DFT results

formula  symmetry  theory  result
Y5Ge2Te2  Cmce, orthorhombic  r²SCAN+rVV10  crystal density 5.99 g cm⁻³; energy above the convex hull of competing phases 66 meV per atom; cohesion energy 5.10 eV per atom; electronic DOS g(EF) 0.76 per eV per atom
lithium niobium oxide (Li2Nb4O11)  R3c, rhombohedral  an optimally tuned hybrid with spin-orbit coupling  calculated VBM–CBM gap 4.67 eV